Ge8S3Se2Te3 (space group C2/m), at 1.5 GPa by PBE0 => calculated smallest direct gap 0.810 eV
Al2PAs (space group R3m) by PET-OMAD-S (machine-learned potential) => lowest optical phonon at the zone centre (negative if imaginary) 79.69 cm⁻¹
NiPdGeSi (space group Pmn21), +4.5% (001) biaxial strain by TPSS => calculated band gap 0.0 eV
ZrHf3 (space group Pmm2), P = 0.5 GPa by DFT (PBEsol) => density of states within about 0.2 eV of the Fermi level 0.824 states/eV per atom, mean Fermi velocity 3.275 10⁵ m/s